Calculated properties

- MoNbGe4 (C2/m, monoclinic), (110) slab, slab thickness = 9.3 Å: SCAN+rVV10 electronic DOS in a window of about ±0.2 eV centered on the Fermi energy 0.550 states/eV per atom
- PdTl2Br4 (P4/mmm, tetragonal), neutral bromine on the thallium site, vs. pure elements, 28 atoms/cell: BLYP (remark: doubtful: it includes the strain energy of another functional's geometry) energy of formation 3.14 eV